DFT results

Pd4Au [Immm], neutral Pd-on-Au antisite, 35-atom cell by DFT-r2SCAN → density of states within about 0.4 eV of the Fermi level 1.538 states/eV per atom
CaAgBi [P63mc] by DFT-PBEsol → theoretical band gap 0.00 eV
NaAlPo2 [I4/mcm], (101) slab, 8.0 Å film by DFT-r2SCAN → ionization potential 5.12 eV
Nb8Fe [Fmmm], (010) slab, 9.7 Å film by MACE-MPA-0 (machine-learned potential) → surface energy 2.21 J/m²
HfAlC2 [P4/mmm], (110) slab, 13.5 Å film by DFT-PBEsol → theoretical band gap 0.00 eV
AgCu4F8 [C2/m] by r2SCAN+rVV10 → density of states within about 0.4 eV of the Fermi level 0.368 states/eV per atom, spin polarisation near the Fermi level -100 %, largest spin moment on one atom 0.626 μB
RbVOBr4 [C2], neutral O interstitial, 28-atom cell, from the pure elements by DFT (LDA) (remark: doubtful: it includes the strain energy of another functional's geometry) → defect formation energy -0.87 eV
ordered ScAs0.25Sb0.75 [Cmmm] by DFT (LDA) → density of states within about 0.4 eV of the Fermi level 0.213 states/eV per atom
Mg2SiO4 (magnesium orthosilicate) [P-3m1], Ag at the Si position, 1 in 4 by DFT-r2SCAN → lattice constant a 5.968 Å, lattice constant c 4.894 Å, mean distance from the doped site to its 4 nearest neighbours 2.024 Å, change in volume per atom 3.693 %
Bi4SeS2 [R-3m] by vdW-DF-cx → density of states within about 0.4 eV of the Fermi level 0.205 states/eV per atom
PdNiCuSn [Pmmm] by TASK → density of states within about 0.4 eV of the Fermi level 0.398 states/eV per atom
Pd12CuSb3 [P4/mmm], neutral Pd monovacancy (site 5 of 5), 32-atom cell, from the pure elements by PET-OMAD-S (machine-learned potential) → defect formation energy 0.86 eV
Ta4Co3Ir3Al6 [Fmm2] by PET-OMat-S (machine-learned potential) → bulk modulus 185 GPa
SrCa3Ag2Pd2 [P-4m2] by DFT-r2SCAN → density of states within about 0.4 eV of the Fermi level 0.463 states/eV per atom
Mn5Co6Si [Immm], (001) slab, 17.8 Å film by PBEsol+DMFT → largest lasting moment of a d shell in the paramagnet 3.691 μB, largest instantaneous moment of a d shell 3.822 μB
D022 tantalum trialuminide [I4/mmm], Re at the Al position (site 1 of 2), 1 in 27 by DFT-PBEsol → substitution energy 1.65 eV
TaMo4 [I4/mmm], neutral Mo-on-Ta antisite, 25-atom cell, Ta-rich by DFT-HSE06 (remark: doubtful: it includes the strain energy of another functional's geometry) → defect formation energy 0.96 eV
K2OsBr6 [C2/m], (110) surface, 17.6 Å film by mBEEF → ionization potential 5.71 eV
Cu2Al5, (101) film, about 8 Å thick, with Co for the outermost Cu by PBEsol+DMFT → largest lasting moment of a d shell in the paramagnet 0.725 μB, largest instantaneous moment of a d shell 1.495 μB, mass enhancement of the quasiparticles 1.647
Ba4SnP [P4/mmm] by MACE-MPA-0 (machine-learned potential) → elastic constant C44 4.35 GPa, Poisson's ratio (Hill average) 0.344, longitudinal speed of sound in a polycrystal 2.851 km/s, transverse speed of sound in a polycrystal 1.391 km/s, elastic Debye temperature 133.2 K
Nb2VMo [F-43m], neutral vanadium monovacancy, 32-atom cell, from the pure elements by mBEEF (remark: doubtful: it includes the strain energy of another functional's geometry) → defect formation energy 3.10 eV
BaFeNiP2 [Imm2], Cs at the Ba position, 1 in 6 by DFT-r2SCAN → density of states within about 0.4 eV of the Fermi level 0.497 states/eV per atom, net spin moment of the cell 0.000 μB, largest spin moment on one atom 2.410 μB
FeNb2O6 (iron(II) niobate) [C2/m], (010) slab, 3.7 Å film by HSEsol → largest spin moment on one atom 3.495 μB
MgAs2O6 [P-31m], (11-20) surface, 4.8 Å film by HSEsol → ionization potential 8.97 eV
Hf2PtS4Se2 [P3m1], As substituting for Se (next to 3 Hf), 12.5% As by HSE06+D3(BJ) → theoretical widest gap near the Fermi level 0.453 eV, theoretical gap between filled and empty levels 0.000 eV
Ag2CrGaF8 [Cmmm], (010) slab, 7.6 Å film by DFT-PBEsol → net moment 0.25 μB per atom
TiAl5 [C2/m], Ga at the Al position (site 1 of 3), 1 in 30 by DFT-r2SCAN → lattice constant a 5.019 Å, lattice constant b 8.481 Å, lattice constant c 4.843 Å, mean distance from the doped site to its 12 nearest neighbours 2.836 Å, change in volume per atom -0.023 %
perovskite LiNiH3, neutral H monovacancy, 40-atom cell by M11-L (remark: doubtful) → density of states within about 0.4 eV of the Fermi level 0.183 states/eV per atom
PtNi2Cu3 [R-3m], (0001) surface, 18.8 Å film by DFT-PBEsol → surface energy 1.67 J/m²
TaAs2 (tantalum diarsenide) [C2/m], (010) slab, 8.4 Å film by DFT-r2SCAN → theoretical band gap 0.00 eV
CdHg2S2Se [Cmc21], (010) surface, 10.9 Å film by PBEsol+D3(BJ) (remark: doubtful: it includes the strain energy of another functional's geometry) → surface energy 0.53 J/m²
Y6Ga2O [Fm-3m] by DFT-r2SCAN → lattice constant a 9.489 Å, density 5.355 g/cm³, mean distance to the nearest neighbour 2.573 Å, mean distance from Ga to its 12 nearest neighbours 3.355 Å